Calculated properties

Formula & Symmetry & System & Theory & Remark & Result \\
\hline
Cl-loss channel forming CHBr$_{2}$⁻ in DEA to gaseous CHClBr$_{2}$ & - & - & ωB97M-V//ωB97X-D3(BJ) & not checked against measurements & thermodynamic threshold energy at 0 K 1.52 eV \\
amorphous SiO2 with 4.1 OH per nm² & - & reaction [C4H10O3P]* + Mo(CO)6 → [C4H10O3P]Mo(CO)5* + CO at a full inhibitor layer of butylphosphonic acid (bound by BuPO3H2 + OH* → PC4H10O3* + H2O; 3.4 per nm²), less one molecule per cell,, 1.45 nm² cell, gas at 10 Pa & transition-state theory on rev-vdW-DF2//r²SCAN+rVV10 & not checked against measurements; an unconfirmed saddle; one patch of a glass that a learned potential made; the slab has a lower form; with estimated vibrations & activation energy of the reaction from the adsorbed state, from the local Arrhenius slope at 250 °C 1.27 eV; log10 of the forward rate constant from the adsorbed state (s⁻¹) at 250 °C 0.1; log10 of the reverse rate constant in s⁻¹ at 250 °C 7.1; log10 γ (γ = reaction probability per collision) at 250 °C -10.0 \\
1L-NbOBr$_{2}$ in the NbOI$_{2}$-type phase & - & biaxial strain ε = +4%, relaxation started from a polar configuration & r²SCAN+rVV10 & this method missed its lab check & polar displacement of the metals along the metal-oxygen chain axis 0.235 Å \\
gaseous BCl(OH2)⁺ & - & doublet, cation of: aquachloroboron & ωB97X-D3(BJ) & - & zero-point energy correction 0.798 eV; minimum harmonic frequency ω$_{min}$ 326 1/cm; maximum harmonic wavenumber ν̃_max 3721 1/cm \\
DMA on clean Mo(110) & - & molecularly adsorbed at 0.89 per nm² & vdW-DF2 & - & shortest N_ads–Mo_surf bond distance 2.45 angstrom \\
the reactant complex of the gas-phase insertion MoOCl4 + SiCl2 → MoO(SiCl3)Cl3 & - & singlet & PW6B95-D3(BJ)//ωB97X-D3(BJ) & not checked against measurements & enthalpy relative to the separated reactants at 298 K -43.0 kJ/mol \\
ZrSiO4 & I41/amd & Al on Si's site, in the growth that favours it most, with chemical potentials relative to the elements of -6.62 eV for Al and -7.11 eV for Si & r²SCAN with HSE06 band edges & not checked against measurements & defect formation energy ΔH$_{D}$,q (q = +1, E$_{F}$ = E$_{V}$) 3.05 eV; defect formation energy ΔH$_{D}$,q (q = -1, E$_{F}$ = E$_{V}$) 3.37 eV; formation energy with the Fermi level at midgap 0.15 eV \\
acid–base equilibrium [Ir(OH)(H$_{2}$O)$_{5}$]²⁺ ⇌ H⁺ + [Ir(OH)$_{2}$(H$_{2}$O)$_{4}$]⁺ in aqueous medium & - & - & r²SCAN-D4/SMD//B3LYP-D4 with no outer waters and a literature proton hydration energy & the same calculation in ωB97M-V/SMD missed its lab check; the method's mean absolute error on like measurements is 4.0 log units & pKa value at 25 °C 1.0 \\
layer of adsorbed CN on Si-terminated HfSi(210) (lattice parameters b < c < a) & - & 1.07 nm² surface supercell & optB88-vdW//rev-vdW-DF2 & not checked against measurements; at best metastable in rev-vdW-DF2; lies above a mixture of thinner and denser layers in rev-vdW-DF2 & adlayer formation energy per adsorbate at 8.4 nm⁻², from CH$_{4}$(g), NH$_{3}$(g) and H$_{2}$(g) 2.39 eV \\
clean W(110) surface & - & surface W atom (bonded to H and 10 W; level with the adsorbate-free surface's top heavy atom; one of 2 alike) beside reacted SiH4 (split into SiH3 (on W) and H (on W)), surface concentration Γ = 0.88 nm⁻² & PBEsol ΔSCF on r²SCAN+rVV10 geometries & its lab check passed, but had no case like this; other products may be lower & W 4f7/2 core-level binding energy relative to E$_{F}$ (calibrated against one experimental peak) 31.19 eV; binding energy offset of the tungsten 4f7/2 photoemission peak from the substrate's own peak -0.20 eV \\
the gas-phase ligand exchange MoO2Br2 + Al(CH3)3 → MoO2(CH3)Br + Al(CH3)2Br & - & - & ωB97M-V//ωB97X-D3(BJ) & not checked against measurements & ΔH‡(298 K) relative to separated reactants on the singlet surface -33.2 kJ/mol \\
B4 zinc monoxide & - & point defect $\mathrm{Va_{O}}$, charge +1, spin 1/2, about C3v symmetry, nucleus: Zn with 4 O at 1.96 to 2.01 Å, 5.26 Å from the atom with the most spin, mean of 3 alike & PBEsol on HSE06 geometries & this charge is never the stable one & ⁶⁷Zn quadrupolar coupling constant C$_{Q}$ 7.97 MHz; spin density integrated over the atom's Voronoi cell 0.004 electrons \\
the aqueous half-reaction [Ru(NH2OH)(H2O)5]³⁺ + e⁻ ⇌ [Ru(NH2OH)(H2O)5]²⁺ & - & ligand, in any protonation state: hydroxylamine & r²SCAN-D4/SMD//B3LYP-D4 with 12 explicit outer waters & the method's mean absolute error on like measurements is 0.30 V & standard half-cell reduction potential versus SHE -0.03 V \\
ScZn$_{12}$ & I4/mmm & r²SCAN geometry & HSE06 + Boltzmann transport with a constant mean free path & the same calculation in r2SCAN missed its lab check; the mean Hall coefficient's sign depends on the scattering that is assumed & weak-field ordinary Hall coefficient at 295 K with the magnetic field along the a axis -0.921 ×10⁻¹⁰ m³/C; normal Hall coefficient at 295 K in a weak magnetic field parallel to c (negative for n-type conduction) 4.26 ×10⁻¹⁰ m³/C; ordinary Hall effect (OHE) coefficient averaged over orientations at 295 K (weak field, negative for electrons) 0.805 ×10⁻¹⁰ m³/C \\
hydroxylated monoclinic ZrO2(-111), with 4.5 bridging OH per nm², after replacing 3.0 OH per nm² by Cl & - & reaction OH(surface) + HCl(g) → Cl(surface) + H2O(g), 1.33 nm² cell & RPBE//r²SCAN+rVV10 & not checked against measurements & mean reaction energy between zero coverage and this coverage -0.38 eV; average reaction energy from 1.5 per nm² to this coverage -0.24 eV \\
wurtzite-type GaN with scandium substituted on 8.33% of the cation sites & - & relaxed lattice parameters and positions (zero stress), one Ga$_{44}$Sc$_{4}$N$_{48}$ SQS, no configurational averaging & DFT-LDA & - & lattice parameter a 3.180 angstrom; cell parameter c 5.151 angstrom \\
single H$_{2}$ molecule on free-standing 1L h-BN with a triangular N-centred four-atom vacancy whose 6 edge atoms are replaced by O & - & - & rev-vdW-DF2 on r²SCAN+rVV10 geometries & r2SCAN+rVV10 missed its lab check on the few such cases measured; partly strain, at r2SCAN+rVV10's lattice constant & saddle-point energy for passage through the sheet, referenced to the gas phase 0.314 eV; diffusion barrier through the sheet, starting from the physisorption site 0.39 eV \\
defect complex of an O vacancy and 2 N substituted for 2 adjoining O in the vicinity of the a-SiO$_{2}$–a-InGaZnO$_{4}$ interface (structural model 2) & - & a-InGaZnO$_{4}$ side of interface 1, d = 3.2 Å & HSE06 hybrid DFT & one site in one model; shallow levels aren't counted; a nearby site is lower; a lower state of another sort isn't counted; the defect moves or rebonds away from this site; includes a wider rearrangement of the stack & stable defect charge at E$_{F}$ − E$_{V}$ = 0, with E$_{V}$ that of a-InGaZnO$_{4}$ 4 e; q(E$_{F}$ = E$_{CBM}$), a-InGaZnO$_{4}$ 0.00 e \\
Ru(acetylacetonate)(CO) adsorbate on the Ru(10$\bar{1}$5) slab & - & acac: acetylacetonate & r²SCAN+rVV10//rev-vdW-DF2 & the same calculation in rev-vdW-DF2 missed its lab check & E$_{f}$ (vs. Ru(s), CH$_{4}$(g), H$_{2}$O(g), H$_{2}$(g)) 4.59 eV \\
electron-attachment-induced dissociation of gaseous BiCl into Cl⁻ and a neutral bismuth atom & - & - & ωB97M-V//ωB97X-D3(BJ) & not checked against measurements & thermodynamic threshold energy at 0 K -0.46 eV \\
gaseous BFBr⁺ & - & singlet, cation of: bromofluoroboron & ωB97X-D3(BJ) & - & ω_1 (harmonic, 4 modes in ascending order) 374 1/cm; ω_2 (harmonic, 4 modes in ascending order) 379 1/cm; ω_3 (harmonic, 4 modes in ascending order) 591 1/cm; ω_4 (harmonic, 4 modes in ascending order) 1767 1/cm \\
amorphous InGaZnO4 with 6.9 OH per nm² & - & reaction O-H* + O-ZrCl3* → (O)2ZrCl2* + HCl (later ligand exchange; following O-H* + ZrCl4 → O-ZrCl3* + HCl; the grafted Zr is bonded to one O and one OH of the surface), 1.16 nm² cell & HSE06-D3(BJ)//r²SCAN+rVV10 & not checked against measurements; one patch of a glass that a learned potential made & reaction energy to the separated products 1.49 eV \\
a Si dangling bond (backed by three Si) near the interface of HfO2 on Si(001) & - & 0.6 Å into the Si from interface 1, the upper (001) face of Si against HfO2, total charge 0, reaction: Si• + H2O → Si-OH + H & RPBE & one path at one site in one model; the released atom ends up bonded, not free; an end point may not be fully relaxed; more than one step, with one saddle converged; not checked against measurements & forward energy barrier 1.30 eV; E$_{a}$,rev 1.23 eV \\
free pair of neutral indium and tin atoms & - & spin-polarized (unrestricted), lowest state found & scalar-relativistic r²SCAN & - & twice the total spin projection (2S_z) at 0.35 Å 3; twice the total spin projection (2S_z) at 0.4 Å 3; twice the total spin projection (2S_z) at 0.45 Å 3; twice the total spin projection (2S_z) at 0.6 Å 1; twice the total spin projection (2S_z) at 0.7 Å 1; twice the total spin projection (2S_z) at 0.8 Å 1 \\
V_O defect in amorphous In-Zn oxide, In/Zn = 1/2 & - & site mean, E$_{F}$ set to the CBM, μ = ½E(O$_{2}$) & HSE06 hybrid DFT & a learned potential made the glass; not checked against measurements; some of its traps are shallow in r2SCAN, and may ionise in a larger cell & ΔE$_{f}$ (charge 0) 3.15 eV \\
the reaction CH3O* → HCHO* + H* on Co/Si-terminated CoSi(100) & - & - & optB88-vdW//rev-vdW-DF2 & the same calculation in rev-vdW-DF2 missed its lab check & activation energy from the adsorbed reactant 0.81 eV \\
indium-doped SiGe (F-43m) with a dopant concentration of 2.2×10²⁰ atoms/cm³ (0.926% of the silicon replaced) & - & chemically ordered alloy, periodic neutral impurities, r2SCAN lattice of the undoped host, spin-orbit coupling neglected & LAK on r²SCAN geometries & not checked against measurements & conduction band energy at the L point with respect to the CBM in the pristine host 0.450 eV; doping-induced shift of the L valley relative to the conduction band edge 0.002 eV \\
the reaction Cu(hfac)2* → Cu(CF3C(O)CC(CF3)O)(hfac)* + H* on Al-terminated θ-CuAl2(001) precovered with 21.9 Cu per nm² & - & 1.83 nm² cell, hfac: hexafluoroacetylacetonate & rev-vdW-DF2 & this method missed its lab check on clean surfaces' barriers; the surface itself rearranges; the layer rearranges into a lower form than its reference; it may split as it lands; counts from the reactant's rearranged layer; the layer is metastable & activation energy from the adsorbed reactant 1.50 eV \\
monoclinic hafnium(IV) oxide & P2$_{1}$/c & point defect $\mathrm{C_{O}}$, O site, CN = 4 (Hf), d$_{avg}$ = 2.20 Å, M = 1 μB (q = +1), 0 μB (q = 0), metastable at q = +1 & HSE06 hybrid DFT & one charge is never the lowest (negative U); such barriers missed their lab check, and real ones can be far lower & classical activation energy for electron capture at charge +1, from the CC diagram 0.69 eV; nonradiative electron capture barrier in the Marcus approximation, charge state +1 before capture 0.58 eV \\
the reaction CH2C(N)CH2O* + O* → CH2C(N)CHO* + OH* on Cu(111) & - & - & harmonic transition-state theory on rev-vdW-DF2 & this method missed its lab check on barriers & lg(k$_{f}$/s⁻¹) at 200 °C, site-normalised, unit coverages 3.7; lg(k$_{f}$/s⁻¹) at 300 °C, site-normalised, unit coverages 5.3; lg(k$_{f}$/s⁻¹) at 400 °C, site-normalised, unit coverages 6.4; log10 k$_{b}$ (s⁻¹ per site, unit coverages) at 300 °C -0.7 \\
wurtzite GaN doped with Si (18.8% of cation sites), charge-compensated by cation vacancies (6.25% of cation sites) & - & zero stress, single Ga$_{36}$Si$_{9}$N$_{48}$ SQS, homogeneous polarization switching via the nonpolar h-BN-like phase & r²SCAN+rVV10 & - & cell volume per cation at the saddle point 21.19 Å3; c/a (TS) 1.450; calculated VBM–CBM gap (at the transition state) 2.03 eV \\
amorphous Ga-Zn-O with Ga:Zn = 2:1 & - & O atom (bonded to 1 Ga and 2 Zn; 3.89 Å from the defect) at interstitial H (charge +1; as a hydroxyl; nearest metals Ga at 2.4 Å, Zn at 2.5 Å, Ga at 2.7 Å, Ga at 2.8 Å and Zn at 2.8 Å) & LAK on r²SCAN geometries & such values missed their lab check; a learned potential made the glass; the sign means little, as η is near 1 & ¹⁷O quadrupolar coupling constant C_Q -4.17 MHz \\